| Formula | Case | Theory | Mean NN distance [Å] | Vertical distance between the film's topmost and bottommost nuclei [Å] | min. internuclear distance [Å] |
|---|---|---|---|---|---|
| (100) orthorhombic magnesium silicon nitride surface | 13.3 Å film | PBE | 1.800 | 11.70 | 1.650 |